First-principles data

Formula & Space group & Case & Functional & Remark & Result \\
\hline
Se2O5 & P21/c & F on O's site, site 4e at 0.21 0.61 0.88 & r²SCAN+rVV10 with HSE06 band edges & further charges may be stable & (1-/1+) transition level above the valence band 1.93 eV; (1-/1+) transition level below the conduction band 2.75 eV \\
BaSnF6 & R-3 & O on F's site & r²SCAN with HSE06 band edges & - & zero-phonon line energy E$_{ZPL}$ for capture of a hole by the defect with charge -1 4.56 eV; reorganization energy for hole capture by the q = -1 defect 1.61 eV; ⟨ħω⟩ (h⁺ capture, initial q = -1) 42 meV; Huang–Rhys factor (lower bound) for hole capture in the -1 charge state 38.4; classical hole capture barrier from the configuration coordinate diagram (initial charge -1) 1.35 eV; PL band maximum ħω_max for radiative capture of a VBM hole in charge state -1 2.95 eV \\
Bi$_{2}$MnCa & P4/nmm & (001) slab, top layer 2 Bi, then Ca & r²SCAN+rVV10 & - & electron work function 4.86 eV \\
β-Ga$_{2}$O$_{3}$ & - & lead replacing gallium ($\mathrm{Pb_{Ga}}$), 4i site at (0.34, 0, 0.19) & HSE06 & further charges may be stable & (1-/1+) transition level above the valence band 3.40 eV; (1-/1+) transition level below the conduction band 0.81 eV \\